Calculated properties

With MACE-MPA-0 (machine-learned potential), we obtain for Sn4CdZn3Ba4 in No. 44 (remark: doubtful: the cell and its end members may not have kept one structure) an energy of mixing from BaZnSn and BaCdSn in the P63/mmc structure of 4.916 meV/atom.